Task: estimate the GAM result for Ti$_{2}$NbIr [Ama2].
Answer: average volume per atom 16.2 Å³/atom

Task: estimate the DFT-PBEsol result for MgZn$_{3}$Ge$_{4}$As$_{8}$ [P1] (remark: doubtful: the gap is so narrow that the bands may be inverted).
Answer: effective mass of electrons 0.03 mₑ

Task: estimate the DFT-r2SCAN result for Ti$_{5}$Mo [Cmmm].
Answer: theoretical band-gap energy 0.00 eV

Task: estimate the DFT-r2SCAN result for ZrTiZnN [P2/m].
Answer: theoretical band-gap energy 0.00 eV